Simulation summary

compound & system & functional & remark & result \\
\hline
ZnEt2 adsorbed on TiN(111), with a full layer of NH in the places of the next N & coverage 0.68 per nm², intact & vdW-DF2 & not checked against measurements; an idealized termination & ΔE_ads (negative means binding) -0.51 eV \\
adsorbed H2O on the distorted bare c-TaN(100) surface & molecular adsorption, coverage 0.65 nm⁻² & vdW-DF2 & the same calculation in r2SCAN+rVV10 missed its lab check; the thin slab distorts; the surface is metastable, as it has a lower form; at best metastable, as a reacted form is lower in r2SCAN+rVV10 & ΔE_ads (negative means binding) -0.83 eV \\
Ti(N(CH3)2)4 adsorbed on Si-terminated C54-TiSi2(111) precovered with 8.8 Si per nm² & 1.82 nm² cell & r2SCAN+rVV10//rev-vdW-DF2 & the same calculation in rev-vdW-DF2 missed its lab check on clean surfaces; the search may have missed a lower arrangement of the layer & binding energy to the surface (negative if bound) -1.89 eV \\
MoOCl4 adsorbed on amorphous Al2O3 with 7.2 OH per nm² & coverage 0.90 per nm², intact & RPBE-D3//r2SCAN+rVV10 & not checked against measurements; one small patch, and a learned potential made the glass; the surface is metastable, as it has a lower form & ΔE_ads (negative means binding) -1.45 eV \\
RuCp2 adsorbed on bare anatase TiO2(101) & molecular adsorption, coverage 0.86 nm⁻² & ωB97M-V//r2SCAN+rVV10 & not checked against measurements & ΔE_ads (negative means binding) -0.70 eV \\
PH3/β-Si3N4(0001) with 6.0 NH2 and 6.0 NH per nm² & molecular adsorption, coverage 0.67 nm⁻² & ωB97M-V//r2SCAN+rVV10 & not checked against measurements & ΔE_ads (negative means binding) -0.26 eV \\
atomic Cl on the mixed Al/Sc-terminated Al3Sc(111) surface & - & optB88-vdW//rev-vdW-DF2 & the same calculation in rev-vdW-DF2 missed its lab check & binding energy to the surface (negative if bound) -4.02 eV; formation energy with HCl(g) and H2(g) as reference states -1.81 eV \\
SiH3 adsorbed on fluorinated monoclinic HfO2(-111), with 18.3 F per nm² & coverage 0.76 per nm², intact & rev-vdW-DF2//r2SCAN+rVV10 & not checked against measurements; the surface is metastable, as it has a lower form; a bond of the surface opens & ΔE_ads (negative means binding) -1.00 eV \\
Al(N(CH3)2)3 adsorbed on Al/Rh-terminated RhAl(110) & - & r2SCAN+rVV10//rev-vdW-DF2 & the same calculation in rev-vdW-DF2 missed its lab check & binding energy to the surface (negative if bound) -2.90 eV; reaction energy to form it from solid aluminum and gaseous CH4, NH3 and H2 2.82 eV \\
adsorbed N2H4 on Rh(211) with preadsorbed NH at 9.4 per nm² & supercell area of 1.07 nm² & optB88-vdW//rev-vdW-DF2 & the same calculation in rev-vdW-DF2 missed its lab check on clean surfaces & binding energy to the surface (negative if bound) -0.77 eV; coverage-induced change in adsorption energy from the clean surface (positive if weaker) 0.99 eV \\
iPr-dad adsorbed on Ni/Si-terminated NiSi(111) & iPr-dad: 1,4-diisopropyl-1,4-diazabutadiene & RPBE//rev-vdW-DF2 & the same calculation in rev-vdW-DF2 missed its lab check; the surface itself rearranges & binding energy to the surface (negative if bound) -1.28 eV; E_f [CH4(g)/NH3(g)/H2(g) reference] 8.32 eV \\
CO2 on dried a-SiO2, free OH density 1.4 × 10¹⁴ cm⁻², with strained, exposed Si & molecular adsorption, coverage 0.69 nm⁻² & r2SCAN+rVV10 & this method missed its lab check; one small patch, and a learned potential made the glass; the surface is metastable, as it has a lower form; at best metastable, as a reacted form is lower in r2SCAN+rVV10 & ΔE_ads (negative means binding) -0.38 eV \\